| formula | symmetry | case | method | remark | result |
|---|---|---|---|---|---|
| BiSbGa₂Te₆ | P1 | As replacing Te (site 4 of 6), 1 out of 18 | revPBE+D3 | - | computed largest gap near E_F 0.268 eV; computed E_LUMO − E_HOMO 0.000 eV |
| CoNiSi | F-43m | Fe replacing Ni, 1 out of 8 | PBEsol | doubtful | total magnetization of the cell 13.02 Bohr magnetons; maximum atom-resolved spin moment 1.634 Bohr magnetons |